DFT results

Crystal; Space group; System; Functional; Result
RuFe3Pb4; R3; on the lattice of RuFe3Sn4; TPSS; net magnetic moment 0.63 μB/atom
AlB2N3; Cmc2_1, no. 36; under biaxial strain of -1.6% in the (010) plane; GGA-PBE; "energy relative to the unstrained cell 6.782 meV/atom; mean in-plane stress, positive in tension -9.170 GPa"